Simulation summary

Compound, Symmetry, Case, Theory, IP [eV]
monoclinic TiSiN2O, Cc, "(010) surface plane, film thickness 11.6 Å", HSE06, 6.03